Calculated properties

- amorphous InGaZnO4 of low density (4.75 g/cm³), O atom (neighbours Ga at 1.83 Å (which has 4 O), In at 2.14 Å (6 O), In at 2.14 Å (5 O)), defect-free, quenched sample 2, 1 eV broadening, energy scale calibrated to ZnO's measured peak: r²SCAN with a full core hole (remark: not checked against measurements; a learned potential made the glass) O K-edge σ_abs at peak 1 of 3 1.06 Mb, X-ray absorption cross-section σ at the 2nd of 3 O K-edge peaks 0.78 Mb, σ_peak (O K-edge XAS, peak 3 of 3) 0.55 Mb